Co4Ni3 (Immm)
functional: DFT (r2SCAN)
absorption of a small sphere in water (400 to 700 nm): 12 μm²/μm³
absorption of a small sphere in water (700 to 1350 nm): 3.7 μm²/μm³